Σ31 (7-32)[11-2] symmetric tilt grain boundary in fcc Cu by DFT (r2SCAN) (remark: not checked against measurements; a lower structure may exist; may depend on the cell's size) → work of separation into two free surfaces 2.98 J/m2
N on O's site in amorphous InGaZnO4 of low density (4.75 g/cm³), at an O site originally bonded to Ga at 1.84 Å, Ga at 2.02 Å, In at 2.25 Å, Zn at 2.35 Å, Fermi level at the conduction band minimum, against ½N2 and ½O2 by HISS (remark: a learned potential made the glass; not checked against measurements, and a related check on crystals missed; one site in one model) → defect formation energy E^f[X^q] for q = +1 6.08 eV, defect formation energy E^f[X^q] for q = -1 3.64 eV
O-site vacancy in amorphous quaternary In–Ga–Zn–O, In:Ga:Zn = 3:1:1, 168-atom sample no. 5 by HSE06 + transition-state theory with r2SCAN prefactors (remark: a learned potential made the glass; not checked against measurements; corrected for the glass's own relaxation) → log₁₀(D / cm² s⁻¹) at 100 °C for E_F = E_CBM, including trapping at q = 0 -13.9, log₁₀(D / cm² s⁻¹) at 200 °C for E_F = E_CBM, including trapping at q = 0 -11.5, log₁₀(D / cm² s⁻¹) at 300 °C for E_F = E_CBM, including trapping at q = 0 -9.9, log₁₀(D / cm² s⁻¹) at 400 °C for E_F = E_CBM, including trapping at q = 0 -8.9
gas-phase dissociative electron attachment e⁻ + Hf(NMe2)3(NEtMe) → Hf(NMe2)2(NEtMe) + NMe2⁻ by PBE0-D3(BJ)//ωB97X-D3(BJ) (remark: not checked against measurements) → thermochemical threshold at 0 K 3.58 eV
acidic hydrolysis of the SiC or SiCO cluster model Si(OH)3-CH2SiH3 at its Si–C bond by H3O⁺ in the aqueous phase, 2 further explicit waters, etchant at 1 mol/L, dissociative path by PBE0-D3(BJ)/SMD//B3LYP-D4 (remark: this method missed its lab check; the change with temperature is unreliable; probably too high, as the hydronium must stay beside the bond) → log10 of the Eyring rate constant per bond (s⁻¹) at 80 °C and 1 M etchant -9.5, log10 of the Eyring rate constant per bond (s⁻¹) at 160 °C and 1 M etchant -6.9
4H-SiC in P6_3mc, nearest-neighbor C_Si–H_i pair, 4H polytype, charge 0, Cs symmetry, atom: the defect's H, with 1 C as neighbours by DFT (r2SCAN) → single-atom spring constant k_max along the stiffest direction with all other atoms clamped 27.4 eV/Å², middle eigenvalue of the on-site force-constant matrix with all other atoms held fixed 3.35 eV/Å², smallest eigenvalue of the on-site force-constant matrix with all other atoms held fixed 3.21 eV/Å², H − D isotopic difference in harmonic zero-point vibrational energy (ZPVE) 81 meV
YNi2Si2 in I4/mmm by r2SCAN + spin-orbit coupling + Boltzmann transport (remark: the same calculation in r2SCAN missed its lab check) → ρ_ph along the a axis at 295 K 21.1 μΩ-cm, c-axis phonon-limited resistivity at 295 K 11.8 μΩ-cm, direction-averaged phonon-limited resistivity at 295 K 16.7 μΩ-cm
isolated K⁰–Zn⁰ atom pair, lowest electronic state found, relative to the separate atoms by scalar-relativistic Hartree-Fock (remark: not checked against measurements) → E_int at R = 0.5 Å 1092.1 eV, E_int at R = 0.6 Å 580.6 eV, E_int at R = 0.7 Å 329.3 eV, E_int at R = 0.8 Å 202.0 eV, E_int at R = 0.9 Å 131.5 eV, E_int at R = 1 Å 88.58 eV
isolated slab with 6 metal-atom layers built from bulk antipolar Pbca Hf0.5Zr0.5O2 in the (100) orientation, indexed on a 10.0 × 5.2 × 5.1 Å cell, Hf and Zr in alternate planes, with 2 × (O replaced by 2 F) on each face per 27 Å² cell by HSE06 on r2SCAN+rVV10 geometries (remark: not checked against measurements; the k-mesh can miss a band edge) → ionisation energy (mean of both faces) 8.48 eV, χ (mean of both faces) 3.01 eV, computed band gap (counting any surface states) 5.48 eV
Si dangling bond (three O back bonds) near the interface of SiO2 with the polar faces of 4H-SiC, 4.6 Å into the amorphous SiO2 from interface 1, the Si face, (0001), of 4H-SiC against SiO2, total charge +1, reaction: Si-H + H on an anion → bare Si + H2 by r2SCAN + harmonic transition-state theory (remark: one path at one site in one model; the bonds that change differ from those named; only H's modes are counted; no tunnelling; the same calculation in HSE06 missed its lab check) → H/D KIE for the forward step at 125 °C 3.9, H/D KIE for the forward step at 400 °C 2.3, hydrogen/deuterium rate ratio of the back reaction at 125 °C 1.5, hydrogen/deuterium rate ratio of the back reaction at 400 °C 1.7
amorphous HfO2 with 6.7 OH per nm², reaction O-H* + HfCp(OMe)3 → O-Hf(C5H5)(OMe)2* + MeOH (HfCp(OMe)3 = (cyclopentadienyl)trimethoxohafnium) at a full inhibitor layer of bis(dimethylamino)dimethylsilane (bound by SiMe2(NMe2)2 + H* → SiC4H12N* + C2H7N; 1.7 per nm²), 1.19 nm² cell, gas at 10 Pa by transition-state theory on r2SCAN+rVV10 (remark: not checked against measurements; from a constrained structure, not a true saddle; includes a rearrangement of the surface; one patch of a glass that a learned potential made; the top may be a constrained point on the way into the layer; with estimated vibrations) → log10(A / s⁻¹) for the reaction from the adsorbed state at 250 °C 6.7, log10 of the rate constant from the adsorbed state in s⁻¹ at 250 °C -0.5
β-Si3N4(0001) substrate with 6.0 OH sites/nm² and 6.0 NH sites/nm², ordered monolayer of the aminosilane C14H16F17NSi (O-H* + R-SiMe2(NMe2) → O-SiMe2R* + HNMe2, R = 1H,1H,2H,2H-perfluorodecyl), 2 molecules per nm², 1 per cell by optB88-vdW on rev-vdW-DF2 geometries (remark: not checked against measurements) → per-molecule reaction energy ΔE_r (from the uncoated surface and gaseous reactant, ΔE_r < 0 favorable) -1.91 eV
bixbyite In2O3 in Ia-3, nearest-neighbor Sn_In–v_In pair, charge -2, on the In site with 6 O at 2.18 Å and the In site with 6 O at 2.13 to 2.23 Å, atom: O with 1 Sn at 2.01 Å and 2 In at 2.08 to 2.19 Å, 2.0 Å from the defect by DFT (r2SCAN) → O Bader charge q (ground state) -1.27 e, Δq_Bader(O) relative to the pristine bulk 0.02 e
the gas-phase dissociation TiCl3(NHMe)⁻ → TiCl2(NHMe)⁻ + Cl by ωB97M-V//ωB97X-D3(BJ) (remark: not checked against measurements; unsure, as CCSD(T) disagrees) → reaction energy for dissociation at 0 K 5.01 eV
isolated Si⁰–Si⁰ atom pair, lowest electronic state found by scalar-relativistic r2SCAN → energy of the HOMO with the atoms 0.4 Å apart -6.54 eV, energy of the HOMO with the atoms 0.45 Å apart -4.20 eV, energy of the HOMO with the atoms 0.5 Å apart -6.37 eV, energy of the HOMO with the atoms 0.6 Å apart -6.98 eV, energy of the HOMO with the atoms 0.7 Å apart -7.21 eV, energy of the HOMO with the atoms 0.8 Å apart -7.24 eV
gas-phase reaction SnH2(OH2) → SnH2 + H2O by r2SCAN-D4//PBE0-D3(BJ) (remark: not checked against measurements) → enthalpy of bond dissociation at 298 K 56.8 kJ/mol
Nb (single atom) / free-standing pristine 1L 1H-MoTe2 by RPBE on r2SCAN+rVV10 geometries (remark: not checked against measurements; the top is a crossing of two electronic states; a trap on the path costs more to leave; assumes that the spin changes freely) → through-sheet diffusion barrier from where the atom lands 0.66 eV
hexagonal NiSb, r2SCAN structure by r2SCAN + spin-orbit coupling → ρ₀λ product along a (constant mean free path approximation) 10.0 ×10⁻¹⁶ Ω m², ρ₀λ product along c (constant mean free path approximation) 10.7 ×10⁻¹⁶ Ω m², ρ_0λ from the directionally averaged conductivity in the constant-mean-free-path approximation 10.2 ×10⁻¹⁶ Ω m²
Heusler YAg2In, r2SCAN structure by HSE06 + Boltzmann transport with a constant mean free path (remark: not checked against measurements) → three-axis-averaged transverse orbital Δρ/ρ(0) at Bℓ = 100 T nm (ℓ the mean free path) 1.8 %, three-axis-averaged transverse orbital Δρ/ρ(0) at Bℓ = 1000 T nm (ℓ the mean free path) 56 %, orbital Δρ/ρ (B ∥ I, three-axis average, Bℓ = 100 T nm) 1.1 %, orbital Δρ/ρ (B ∥ I, three-axis average, Bℓ = 1000 T nm) 17 %
cubic TiC, substitutional vanadium impurity at the titanium site by DFT (r2SCAN) (remark: not checked against measurements) → triply degenerate eigenvalue of the elastic dipole tensor (> 0 for dilatation of the crystal) -4.7 eV
amorphous InGaZnO_x (In/Ga/Zn molar ratio 3/2/1), O atom (bonded to 2 In and 1 Zn; 3.33 Å from the defect) at interstitial H (charge +1; as a hydroxyl; nearest metals Ga at 2.4 Å, In at 2.6 Å, Zn at 2.6 Å, Ga at 2.8 Å and In at 3.1 Å) by DFT (r2SCAN) (remark: such values missed their lab check; a learned potential made the glass) → ¹⁷O C_Q 5.77 MHz, EFG asymmetry parameter η 0.45
a-In-Zn-O (cation ratio In:Zn = 1:1), Zn atom (bonded to 4 O at 1.90 to 2.16 Å), defect-free, quenched sample 2 by DFT (r2SCAN) (remark: such values missed their lab check; a learned potential made the glass) → electric quadrupole interaction constant C_Q(⁶⁷Zn) 34.9 MHz, EFG asymmetry parameter η 0.57
gas-phase dissociative electron attachment e⁻ + i-Si4H10 → Si(SiH3)3⁻ + H by r2SCAN-D4//ωB97X-D3(BJ) (remark: not checked against measurements) → thermochemical threshold at 0 K 1.03 eV
Si2H6 on Si-precovered Rh(111) (9.9 Si/nm²), 1.01 nm² cell by rev-vdW-DF2 (remark: this method missed its lab check on clean surfaces) → adsorbate binding energy (negative = attractive) -0.38 eV
monoclinic Ga2O3, Mo_Ga, in its lowest form at each charge by DFT (r2SCAN) (remark: not checked against measurements) → lowest principal elastic dipole moment at charge +3 and E_F = E_v (positive sign: defect expands the lattice) 4.9 eV, elastic dipole P_mid (intermediate eigenvalue, positive for outward expansion of the crystal), charge +3, E_F = VBM 10.0 eV, largest principal value of the elastic dipole tensor in charge state +3 with the Fermi level at the VBM (positive for lattice expansion) 11.9 eV
wz-AlN with a cation-site B concentration of 4.17%, (0001) film at +2% biaxial strain, one quasi-random Al46B2N48 cell, single domain by r2SCAN+rVV10 (remark: this method missed its lab check) → effective piezoelectric coefficient d33,f of a clamped film along the film normal 5.69 pm/V
amorphous InGaZnO_x (In/Ga/Zn molar ratio 1/4/1), Ga atom (neighbours O at 1.89, 1.93, 1.98 and 2.18 Å; nearest metal Ga at 2.68 Å; 5.16 Å from the defect) with the most spin in its sphere at an O vacancy holding one H (charge 0; as H on metal; the missing O was bonded to 2 Ga; nearest metals Ga at 1.8 Å, Ga at 2.5 Å, Zn at 2.7 Å, Ga at 2.8 Å and Zn at 3.0 Å) by HSE06 on r2SCAN geometries (remark: not checked against measurements; a learned potential made the glass; this method's Ga and In couplings were 30 to 70% too small in two measured radicals; the isotropic part lacks core polarization; this form is never the stable one in HSE06) → Ga-69 isotropic HFCC 2812 MHz, principal ⁶⁹Ga hyperfine coupling constant of smallest magnitude 2751 MHz, ⁶⁹Ga HFC tensor principal value of intermediate magnitude 2754 MHz, ⁶⁹Ga hyperfine principal value (largest in magnitude) 2931 MHz
clean TiN(100), reaction [C4H7O]* + MoF6 → F* + [C4H7O]MoF5* at a full inhibitor layer of butanal (bound by butanal → C4H7O* + ½ H2; 5.6 per nm²), 1.78 nm² cell by rev-vdW-DF2//r2SCAN+rVV10 (remark: not checked against measurements; its electronic state is in doubt; other bonds change too) → reaction energy before product desorption, relative to the separated reactants -1.79 eV
diamond cubic Si in Fd-3m, Se on Si's site, charge +1, spin 1/2, about Td symmetry, nucleus: Se with 4 Si at 2.51 to 2.54 Å, part of the defect, 2.51 Å from the atom with the most spin by PBEsol on HSE06 geometries → spin density integrated over the atom's Voronoi cell 0.039 electrons
clean ruthenium (0001) versus OH-terminated amorphous Ta2O5 (4.7 OH/nm²), initial uptake of bis(cyclopentadienyl)ruthenium with no inhibitor, precursor at 10 Pa by transition-state theory on r2SCAN+rVV10 (no better than guessing on published processes) (remark: this method missed its lab check on sticking probabilities; first steps on ideal surfaces, not a film's selectivity; one patch of a glass that a learned potential made; the slab has a lower form; this approach missed its lab check on selectivity; uptake on Ru(0001) may be too high) → log10[uptake rate on Ru(0001) / uptake rate on Ta2O5] at 150 °C 13.9, log10[uptake rate on Ru(0001) / uptake rate on Ta2O5] at 250 °C 11.2, log10[uptake rate on Ru(0001) / uptake rate on Ta2O5] at 350 °C 9.3
bare W(110), reaction MoF6 → MoF5* + F* at a full inhibitor layer of acetylacetone (enol) (bound by Hacac → C5H7O2* + ½ H2; 2.7 per nm²), 1.48 nm² cell, gas at 10 Pa by transition-state theory on r2SCAN+rVV10 (remark: not checked against measurements; each molecule is taken to wait as the bound ion; from a constrained structure, not a true saddle; the adsorbed precursor is ionized, so this holds only at about one per cell; the inhibitors move aside, over an unknown barrier; the product can fall back, so it assumes a further step that takes 1 s; the rate leaves out the wait in a deeper state, so may be far too fast; the top may be a constrained point on the way into the layer; with estimated vibrations) → log10(r_net / s⁻¹) per site at 250 °C, competing reactions neglected 3.8, log10(r_net / s⁻¹) per site at 400 °C, competing reactions neglected 3.9, log10(r_net / s⁻¹) per site at 550 °C, competing reactions neglected 2.3
reaction Cu(acac)2* → Cu(acac)* + acac* on Al-terminated θ-CuAl2(001) precovered with 1.1 acac per nm², 1.83 nm² cell, acac: acetylacetonate by r2SCAN+rVV10//rev-vdW-DF2 (remark: the same calculation in rev-vdW-DF2 missed its lab check on clean surfaces' barriers; it may split as it lands; the barrier may be far too high, as the path may not begin at the reactant's lowest pose; the surface itself rearranges) → E_a from the adsorbed reactant 1.43 eV